Calculations on BiTlF6 [Fm-3m] (-2.4% uniaxial strain along [001]) with PET-OMat-S (machine-learned potential) yield a strain energy per atom of 6.966 meV/atom and a longitudinal stress in uniaxial tension (+) or compression (−) of -4.364 GPa.